First-principles data

When a pair made of an aluminum dopant on a silicon site and a boron dopant on a silicon site (AlSi–BSi) in 4H-carborundum (space group P6₃mc, hexagonal) (4H polytype, charge 0, Cs symmetry, atom: the defect's B, with 3 C as neighbours) is calculated with DFT (r2SCAN) (remark: the structure may be metastable in r2SCAN), the highest local vibrational mode (LVM) frequency with only this atom allowed to move is 769 1/cm, the Einstein wavenumber along the intermediate principal axis (all other atoms fixed) is 690 1/cm and the Einstein wavenumber along the softest principal axis (all other atoms fixed) is 465 1/cm.

We ran DFT (r2SCAN) on a pair made of a titanium dopant on a hafnium site and an oxygen interstitial (Ti_Hf–Oᵢ) in baddeleyite-type hafnium(IV) oxide (charge +2, C1 symmetry, atom: the defect's O, with 2 O, 1 Ti and 1 Hf as neighbours) and found that its highest local vibrational mode (LVM) frequency with only this atom allowed to move is 637 1/cm, its Einstein wavenumber along the intermediate principal axis (all other atoms fixed) is 505 1/cm and its Einstein wavenumber along the softest principal axis (all other atoms fixed) is 300 1/cm.

When a pair made of a germanium dopant on a silicon site and a phosphorus dopant on a silicon site (GeSi–PSi) in quartz (silicon(IV) oxide) (space group P3₂21, trigonal) (charge +1, C1 symmetry, atom: the defect's P, with 4 O as neighbours) is calculated with DFT (r2SCAN), the highest local vibrational mode (LVM) frequency with only this atom allowed to move is 778 1/cm, the Einstein wavenumber along the intermediate principal axis (all other atoms fixed) is 759 1/cm and the Einstein wavenumber along the softest principal axis (all other atoms fixed) is 744 1/cm.

We ran PBEsol at r2SCAN's lattice on a silicon interstitial (Siᵢ) in beta-trisilicon tetranitride (space group P6₃/m, hexagonal) (charge -3, C3h symmetry, atom: the defect's Si, with 3 Si and 3 N as neighbours) and found that its highest local vibrational mode (LVM) frequency with only this atom allowed to move is 429 1/cm.

We ran DFT (r2SCAN) on a pair made of a substitutional boron impurity and an interstitial hydrogen atom (B_Si–Hᵢ) in diamond cubic elemental silicon (charge 0, C3v symmetry, atom: the defect's B, with 1 H and 3 Si as neighbours) and found that its highest local vibrational mode (LVM) frequency with only this atom allowed to move is 597 1/cm, its Einstein wavenumber along the intermediate principal axis (all other atoms fixed) is 592 1/cm and its Einstein wavenumber along the softest principal axis (all other atoms fixed) is 535 1/cm.

We ran DFT (r2SCAN) on a substitutional oxygen impurity (OGe) in diamond-cubic germanium (space group Fd3̄m, cubic) (at the measured lattice, charge 0, C2v symmetry, atom: the defect's O, with 2 Ge as neighbours) (remark: a nearby empty level may soften the modes too much) and found that its highest local vibrational mode (LVM) frequency with only this atom allowed to move is 599 1/cm, its Einstein wavenumber along the intermediate principal axis (all other atoms fixed) is 240 1/cm and its Einstein wavenumber along the softest principal axis (all other atoms fixed) is 118 1/cm.

We ran DFT (r2SCAN) on a pair made of a carbon dopant on a phosphorus site and a sulfur dopant on a phosphorus site (CP–SP) in zinc-blende indium monophosphide (charge 0, Cs symmetry, atom: the defect's C, with 4 In as neighbours) and found that its highest local vibrational mode (LVM) frequency with only this atom allowed to move is 533 1/cm, its Einstein wavenumber along the intermediate principal axis (all other atoms fixed) is 519 1/cm and its Einstein wavenumber along the softest principal axis (all other atoms fixed) is 496 1/cm.

When a pair made of an oxygen-on-nitrogen antisite defect and the silicon vacancy (ON–VSi) in disilicon dinitride oxide (Si₂N₂O) (space group Cmc2₁, orthorhombic) (charge -3, C1 symmetry, atom: the defect's O, with 2 Si as neighbours) is calculated with RPBE at r2SCAN's lattice, the highest local vibrational mode (LVM) frequency with only this atom allowed to move is 1031 1/cm.

We ran DFT (r2SCAN) on C on Al's site next to C on O's site in α-Al2O3 (space group R-3c) (charge +3, C1 symmetry, atom: the defect's C with the shorter distance to its nearest O, with 3 O and 1 C as neighbours) (remark: the structure may be metastable in r2SCAN) and found that its highest local vibrational mode (LVM) frequency with only this atom allowed to move is 1139 1/cm, its Einstein wavenumber along the intermediate principal axis (all other atoms fixed) is 984 1/cm and its Einstein wavenumber along the softest principal axis (all other atoms fixed) is 732 1/cm.

When Mg on C's site next to O on C's site in C (space group Fd-3m) (charge -1, Cs symmetry, atom: the defect's O, with 2 C and 1 Mg as neighbours) is calculated with HSE06 at r2SCAN's lattice, the highest local vibrational mode (LVM) frequency with only this atom allowed to move is 895 1/cm.

We ran DFT (r2SCAN) on a pair made of a fluorine dopant on an oxygen site and a nitrogen dopant on an oxygen site (FO–NO) in zincite (zinc monoxide) (charge 0, Cs symmetry, atom: the defect's F, with 4 Zn as neighbours) and found that its highest local vibrational mode (LVM) frequency with only this atom allowed to move is 283 1/cm, its Einstein wavenumber along the intermediate principal axis (all other atoms fixed) is 266 1/cm and its Einstein wavenumber along the softest principal axis (all other atoms fixed) is 211 1/cm.

We ran DFT (r2SCAN) on a pair made of an yttrium dopant on a tin site and an interstitial hydrogen atom (Y_Sn–Hᵢ) in alpha-tin(II) oxide (space group P4/nmm, tetragonal) (charge 0, C4v symmetry, atom: the defect's H, with 1 Y as neighbours) and found that its highest local vibrational mode (LVM) frequency with only this atom allowed to move is 1359 1/cm, its Einstein wavenumber along the intermediate principal axis (all other atoms fixed) is 558 1/cm and its Einstein wavenumber along the softest principal axis (all other atoms fixed) is 549 1/cm.

We ran DFT (r2SCAN) on a pair made of a chlorine dopant on an oxygen site and an interstitial hydrogen atom (Cl_O–Hᵢ) in monoclinic zirconium(IV) oxide (space group P2₁/c, monoclinic) (charge 0, at a 3-fold site of O, C1 symmetry, atom: the defect's H, with 2 Zr, 2 O and 1 Cl as neighbours) and found that its highest local vibrational mode (LVM) frequency with only this atom allowed to move is 1511 1/cm, its Einstein wavenumber along the intermediate principal axis (all other atoms fixed) is 1093 1/cm and its Einstein wavenumber along the softest principal axis (all other atoms fixed) is 880 1/cm.

We ran DFT (r2SCAN) on interstitial H next to interstitial H in HfSiO4 (space group I41/amd) (charge -2, C2 symmetry, atom: one of the defect's two H, with 2 Si as neighbours) and found that its highest local vibrational mode (LVM) frequency with only this atom allowed to move is 2052 1/cm, its Einstein wavenumber along the intermediate principal axis (all other atoms fixed) is 1358 1/cm and its Einstein wavenumber along the softest principal axis (all other atoms fixed) is 1015 1/cm.

When a pair made of a carbon dopant on a nitrogen site and a germanium dopant on an aluminum site (CN–GeAl) in wurtzite aluminium nitride (charge +1, Cs symmetry, atom: the defect's C, with 1 Ge and 3 Al as neighbours) is calculated with RPBE at r2SCAN's lattice, the highest local vibrational mode (LVM) frequency with only this atom allowed to move is 751 1/cm.